DFT results

We ran HSE06 on a near-interface C dangling bond with three Si back-bonds at Al2O3/4H-SiC(0001) (0.9 Å into the 4H-SiC from interface 2, the C face, (000-1), of 4H-SiC against Al2O3, total charge +1, reaction: among the atoms of C-H + H in a bond of the channel, a step that breaks C-Si, C-H and Al-H and forms C-H and C-Al) (remark: one path at one site in one model; the reactants have a lower arrangement; this method missed its lab check) and found that its energy of the initial state relative to the neutral dangling bond alone, H2 in the gas and a hole at the valence edge of 4H-SiC is -2.65 eV.